DFT results

We ran r2SCAN on M'-TaHoO4 (remark: without LO-TO splitting) and found that its highest phonon wavenumber at q = 0 (without LO–TO splitting) is 818 cm-1. When KInC2O6 (space group R-3, No. 148) is calculated with r2SCAN (remark: without LO-TO splitting), the highest phonon wavenumber at q = 0 (without LO–TO splitting) is 1414 cm-1. When BaSr4Fe5O15 (space group P4/mmm) is calculated with r2SCAN+U (remark: without LO-TO splitting), the highest phonon wavenumber at q = 0 (without LO–TO splitting) is 536 cm-1. We ran r2SCAN on α-SrGeP2O8 (remark: without LO-TO splitting) and found that its highest phonon wavenumber at q = 0 (without LO–TO splitting) is 1206 cm-1. We ran r2SCAN+U on Sr2MnB2O6 (space group C2/m, No. 12) (remark: without LO-TO splitting) and found that its highest phonon wavenumber at q = 0 (without LO–TO splitting) is 1258 cm-1. When Mn3OF5 (space group C2/m, No. 12) is calculated with r2SCAN+U (remark: without LO-TO splitting), the highest phonon wavenumber at q = 0 (without LO–TO splitting) is 625 cm-1. When calcite-type AlBO3 (space group R-3c) is calculated with r2SCAN (remark: without LO-TO splitting), the highest phonon wavenumber at q = 0 (without LO–TO splitting) is 1266 cm-1. We ran r2SCAN on In4Ba (space group I4/mmm, No. 139) (remark: without LO-TO splitting) and found that its highest phonon wavenumber at q = 0 (without LO–TO splitting) is 161 cm-1.